Task: estimate the r2SCAN result for CrNZr2 [P-3m1, No. 164].
Answer: bulk modulus 107 GPa

Q: What does PET-OMat-S (machine-learned potential) give for Ti4AsInN2 [P-6m2]?
A: The bulk modulus is 147 GPa.

Q: What does PBEsol give for SrInZn2Ga [Imm2]?
A: The bulk modulus is 56 GPa.

Task: estimate the PBEsol result for BrCIN2Sr2 [Cm, No. 8].
Answer: bulk modulus 28 GPa

Task: estimate the PBEsol result for Al2Co3Tl [P4/mmm, No. 123].
Answer: bulk modulus 169 GPa

Q: What does PET-OMat-S (machine-learned potential) give for Hf2MoSb [P4/mmm]?
A: The bulk modulus is 134 GPa.

Task: estimate the PET-OMAD-S (machine-learned potential) result for KLiSe [P4/nmm, No. 129].
Answer: bulk modulus 25 GPa

Q: What does PET-OMat-S (machine-learned potential) give for In2SSe2 [Imm2]?
A: The bulk modulus is 19 GPa.

Q: What does HSE06 give for Mo2V3 [R-3m, No. 166]?
A: The bulk modulus is 237 GPa.

Q: What does PBEsol give for BiLiRb2 [Cmcm, No. 63]?
A: The bulk modulus is 13 GPa.

Q: What does PBEsol give for AsCd4CsP2 [P4/mmm, No. 123]?
A: The bulk modulus is 32 GPa.

Task: estimate the PBEsol result for As4Ba4InTl3 [Cm, No. 8].
Answer: bulk modulus 36 GPa